Calculated properties

Mg<sub>5</sub>Au (P4/mmm, tetragonal), with the lattice vectors of Mg<sub>5</sub>Ni by DFT-PBEsol → density of states N(E) averaged over approximately E<sub>F</sub> ± 0.2 eV 0.378 states/eV per atom, isotropically averaged Drude plasma energy 7.603 eV, Drude ħω_p (ab-plane component) 7.714 eV, ω<sub>p</sub> ∥ c 7.377 eV, mean ρ<sub>0</sub> × λ over crystal directions 9.572 10⁻¹⁶ Ω m², in-plane ρλ product 9.223 10⁻¹⁶ Ω m²
TaNb4 (R-3m), on the lattice of TaMo4 by DFT-r2SCAN → density of states N(E) averaged over approximately E<sub>F</sub> ± 0.2 eV 1.194 states/eV per atom
TaPd<sub>2</sub> (Immm, orthorhombic), ε_[001] = -0.75%, uniaxial by DFT-HSE06 → density of states N(E) averaged over approximately E<sub>F</sub> ± 0.2 eV 0.454 states/eV per atom, average v<sub>F</sub> 6.123 10⁵ m/s, energy difference ΔE with respect to the unstrained lattice 0.771 meV/atom, σ<sub>uniaxial</sub> (tensile > 0) -1.954 GPa
ScCu<sub>2</sub>Sn<sub>3</sub> (P6/mmm, hexagonal), with the lattice vectors of ScCu<sub>2</sub>Al<sub>3</sub> by DFT (LDA) → density of states N(E) averaged over approximately E<sub>F</sub> ± 0.2 eV 0.462 states/eV per atom
TaPd<sub>2</sub>Al (P4/mmm, tetragonal) by DFT-PBEsol → density of states N(E) averaged over approximately E<sub>F</sub> ± 0.2 eV 0.617 states/eV per atom, average v<sub>F</sub> 5.253 10⁵ m/s, G<sub>H</sub> 78.46 GPa, Hill-averaged Young's modulus 208.3 GPa, C<sub>11</sub> 287.5 GPa, C<sub>12</sub> 138.9 GPa
YPdAg<sub>4</sub> (F-43m, cubic) by vdW-DF2 → density of states N(E) averaged over approximately E<sub>F</sub> ± 0.2 eV 0.706 states/eV per atom
Sc<sub>2</sub>Ag<sub>2</sub>C (R-3m, rhombohedral) by vdW-DF-cx → density of states N(E) averaged over approximately E<sub>F</sub> ± 0.2 eV 0.463 states/eV per atom
BaAgAl<sub>2</sub> (R-3m, rhombohedral) by r2SCAN-L → density of states N(E) averaged over approximately E<sub>F</sub> ± 0.2 eV 0.786 states/eV per atom, average v<sub>F</sub> 4.070 10⁵ m/s
BaCu<sub>3</sub>In (I4mm, tetragonal), with the lattice vectors of BaAg<sub>3</sub>In by DFT-r2SCAN → density of states N(E) averaged over approximately E<sub>F</sub> ± 0.2 eV 0.429 states/eV per atom
Si4GePt3 (R3) by DFT-PBEsol → density of states N(E) averaged over approximately E<sub>F</sub> ± 0.2 eV 0.319 states/eV per atom
ordered TiS<sub>0.5</sub>Se<sub>1.5</sub> (Pm, monoclinic), uniaxial [100] strain of +3%, laterally clamped by DFT-PBEsol → density of states N(E) averaged over approximately E<sub>F</sub> ± 0.2 eV 0.262 states/eV per atom
BaCaSr<sub>4</sub>In<sub>2</sub>O<sub>2</sub> (I4/mmm, tetragonal), shear strain of +3.38% between the [001] and [100] directions by r2SCAN+D3(BJ) → density of states N(E) averaged over approximately E<sub>F</sub> ± 0.2 eV 0.734 states/eV per atom, energy difference ΔE with respect to the unstrained lattice 3.558 meV/atom, stress in shear 1.214 GPa
SrCaAu<sub>2</sub>Zn (Imm2, orthorhombic) by DFT (LDA) → density of states N(E) averaged over approximately E<sub>F</sub> ± 0.2 eV 0.443 states/eV per atom
Mn<sub>2</sub>InGe (I4mm, tetragonal) by HSE12s (remark: doubtful: it relaxed to a cell whose proportions differ from the given one's by over 8%) → density of states N(E) averaged over approximately E<sub>F</sub> ± 0.2 eV 0.316 states/eV per atom, spin polarisation near the Fermi level -9.35 %, maximum local spin moment 4.551 μB
Nb<sub>3</sub>Ni (Pm-3n, cubic), with the lattice vectors of Nb<sub>3</sub>Pt by DFT-PBEsol → density of states N(E) averaged over approximately E<sub>F</sub> ± 0.2 eV 1.191 states/eV per atom, maximum local spin moment 0.000 μB
In<sub>2</sub>GeO (R-3m, rhombohedral) by BEEF-vdW (remark: doubtful) → density of states N(E) averaged over approximately E<sub>F</sub> ± 0.2 eV 0.317 states/eV per atom
TaHfMo<sub>4</sub> (P-3m1, trigonal) by DFT-r2SCAN → density of states N(E) averaged over approximately E<sub>F</sub> ± 0.2 eV 0.706 states/eV per atom, isotropically averaged Drude plasma energy 6.387 eV, Drude ħω_p (ab-plane component) 6.358 eV, ω<sub>p</sub> ∥ c 6.445 eV, mean ρ<sub>0</sub> × λ over crystal directions 7.964 10⁻¹⁶ Ω m², in-plane ρλ product 8.020 10⁻¹⁶ Ω m²
MgY2In (Fm-3m), on the lattice of MgSc2In by DFT (LDA) → density of states N(E) averaged over approximately E<sub>F</sub> ± 0.2 eV 0.647 states/eV per atom, average v<sub>F</sub> 2.487 10⁵ m/s
Tl<sub>2</sub>VF<sub>6</sub> (Fm-3m, cubic), ε_[111] = -0.8%, uniaxial by DFT-r2SCAN (remark: doubtful: the cells may be in different spin or electronic states, so their differences needn't come from the stated change) → density of states N(E) averaged over approximately E<sub>F</sub> ± 0.2 eV 0.592 states/eV per atom, maximum local spin moment 0.872 μB, energy difference ΔE with respect to the unstrained lattice -8.357 meV/atom
NiPt (Pm-3m, cubic) by DFT-HSE06 → density of states N(E) averaged over approximately E<sub>F</sub> ± 0.2 eV 1.013 states/eV per atom
Nb2Si (I4/mcm), on the lattice of Zr2Si by WC → density of states N(E) averaged over approximately E<sub>F</sub> ± 0.2 eV 0.752 states/eV per atom
LiPd2Sn (Fm-3m) by optB86b-vdW → density of states N(E) averaged over approximately E<sub>F</sub> ± 0.2 eV 0.402 states/eV per atom, average v<sub>F</sub> 8.621 10⁵ m/s
CaMgZn<sub>2</sub>Al (I-4m2, tetragonal), -1.5% biaxial strain parallel to (001) by DFT (LDA) → density of states N(E) averaged over approximately E<sub>F</sub> ± 0.2 eV 0.509 states/eV per atom
CaZr2Ir2 (I4/mmm), +3% biaxial strain in the (001) plane by mBEEF → density of states N(E) averaged over approximately E<sub>F</sub> ± 0.2 eV 0.758 states/eV per atom, energy difference ΔE with respect to the unstrained lattice 19.41 meV/atom, half-trace of the in-plane stress tensor (compression negative) 4.481 GPa
Ag<sub>2</sub>B (Pnnm, orthorhombic) by r2SCAN+SOC → density of states N(E) averaged over approximately E<sub>F</sub> ± 0.2 eV 0.398 states/eV per atom
YZrP2 (R-3m) by LDA (VWN) → density of states N(E) averaged over approximately E<sub>F</sub> ± 0.2 eV 0.399 states/eV per atom, average v<sub>F</sub> 6.109 10⁵ m/s
rock-salt ScN (Fm-3m), +3% biaxial strain in the (110) plane by DFT-PBEsol → density of states N(E) averaged over approximately E<sub>F</sub> ± 0.2 eV 0.027 states/eV per atom, energy difference ΔE with respect to the unstrained lattice 29.04 meV/atom, half-trace of the in-plane stress tensor (compression negative) 13.30 GPa
Heusler YAu<sub>2</sub>In (Fm-3m, cubic) by mBEEF → density of states N(E) averaged over approximately E<sub>F</sub> ± 0.2 eV 0.393 states/eV per atom, average v<sub>F</sub> 8.858 10⁵ m/s
1T-tantalum disulfide by HSE06+D3(BJ) → density of states N(E) averaged over approximately E<sub>F</sub> ± 0.2 eV 0.378 states/eV per atom, average v<sub>F</sub> 6.834 10⁵ m/s
Mg<sub>2</sub>Zn<sub>3</sub>Al (R-3m, rhombohedral), ε<sub>biax</sub> = +1.6% in the (0001) plane, all other strains zero by DFT-PBEsol → density of states N(E) averaged over approximately E<sub>F</sub> ± 0.2 eV 0.329 states/eV per atom, energy difference ΔE with respect to the unstrained lattice 4.069 meV/atom, half-trace of the in-plane stress tensor (compression negative) 2.346 GPa
MnOsAl (P4/nmm, tetragonal), ε_[100] = +1%, uniaxial by optB88-vdW → density of states N(E) averaged over approximately E<sub>F</sub> ± 0.2 eV 0.895 states/eV per atom
CuGeBi (P3m1, trigonal) by AM05 → density of states N(E) averaged over approximately E<sub>F</sub> ± 0.2 eV 0.361 states/eV per atom, average v<sub>F</sub> 9.535 10⁵ m/s